DFT results

## polar orthorhombic (Pca21) Hf0.5Zr0.5O2 with Sr on 3.12% of the cation sites and compensating vacancies on 1.56% of the O sites, (111) film at -1% biaxial strain, one quasi-random Zr16Hf15SrO63 cell, uniform polarization reversal with oxygen crossing the cation planes, through Pbcm
LDA results
remark: the same calculation in r2SCAN+rVV10 missed its lab check; real films switch at far lower fields
intrinsic coercive field from the maximum slope of the switching path, forward: 19.1 MV/cm
intrinsic coercive field from the maximum slope of the switching path, backward: 17.9 MV/cm

## polar o-phase (Pca21) ZrO2 containing uncompensated O vacancies at a site concentration of 3.12%, (111) film at 0% biaxial strain, Zr32O62 cell, uniform polarization reversal with the polar and spacer layers swapping roles
PBEsol results
remark: the same calculation in r2SCAN+rVV10 missed its lab check; real films switch at far lower fields
intrinsic coercive field from the maximum slope of the switching path, forward: 11.4 MV/cm
intrinsic coercive field from the maximum slope of the switching path, backward: 8.0 MV/cm

## wurtzite AlN with 12.5% Mg and 4.17% W on the cation sublattice, stress-free, one quasi-random Al40Mg6W2N48 cell, uniform polarization reversal through the layered hexagonal structure
LDA results
remark: the same calculation in r2SCAN+rVV10 missed its lab check; real films switch at far lower fields
intrinsic coercive field from the maximum slope of the switching path, forward: 16.5 MV/cm
intrinsic coercive field from the maximum slope of the switching path, backward: 17.0 MV/cm

## N/H anion-codoped Pca21 ZrO2, N on 1.56% and H on 1.56% of the anion sublattice, stress-free, Zr32O62NH cell, uniform polarization reversal through the tetragonal structure
LDA results
remark: the same calculation in r2SCAN+rVV10 missed its lab check; real films switch at far lower fields
intrinsic coercive field from the maximum slope of the switching path, forward: 10.3 MV/cm
intrinsic coercive field from the maximum slope of the switching path, backward: 9.7 MV/cm

## polar orthorhombic HfO2 (space group 29) with cation-site Ca at 6.25% and compensating O vacancies on 3.12% of the O sublattice, (001) film at 0% biaxial strain, one quasi-random Hf30Ca2O62 cell, uniform polarization reversal with the polar and spacer layers swapping roles
LDA results
remark: the same calculation in r2SCAN+rVV10 missed its lab check; real films switch at far lower fields
intrinsic coercive field from the maximum slope of the switching path, forward: 10.3 MV/cm
intrinsic coercive field from the maximum slope of the switching path, backward: 5.0 MV/cm

## La,Ta-codoped polar orthorhombic ZrO2 (Pca2₁) with 6.25% La and 6.25% Ta on the cation sites, (001) film at -2% biaxial strain, one quasi-random Zr28La2Ta2O64 cell, uniform polarization reversal with oxygen crossing the cation planes, through Pbcm
PBEsol results
remark: the same calculation in r2SCAN+rVV10 missed its lab check; real films switch at far lower fields
intrinsic coercive field from the maximum slope of the switching path, forward: 14.1 MV/cm
intrinsic coercive field from the maximum slope of the switching path, backward: 13.1 MV/cm

## Sn-doped polar orthorhombic Hf0.5Zr0.5O2 (Pca2₁) with Sn on 6.25% of cation sites, (111) film at +2% biaxial strain, one quasi-random Hf15Zr15Sn2O64 cell, uniform polarization reversal through the tetragonal structure
r²SCAN results
remark: the same calculation in r2SCAN+rVV10 missed its lab check; real films switch at far lower fields
intrinsic coercive field from the maximum slope of the switching path, forward: 9.8 MV/cm
intrinsic coercive field from the maximum slope of the switching path, backward: 9.9 MV/cm

## polar orthorhombic (Pca21) ZrO2, (011) film at +3% biaxial strain, uniform polarization reversal with oxygen crossing the cation planes, through Pbcm
r2SCAN+rVV10 results
remark: this method missed its lab check; real films switch at far lower fields
intrinsic coercive field from the maximum slope of the switching path, forward: 12.5 MV/cm
intrinsic coercive field from the maximum slope of the switching path, backward: 12.5 MV/cm